Computed values

HSE06+D3(BJ) run on Mo_Si substitutional defect near the interface of amorphous SiO2 on 1L MoS2, 3.1 Å into the amorphous SiO2 from interface 2, at a site bonded to 4 O (remark: one site in one model; the defect moves or rebonds away from this site; this method missed its lab check) finished: isotropic hyperfine coupling constant A_iso of the 95Mo nucleus with the most spin density, charge state -1 = 131.0 MHz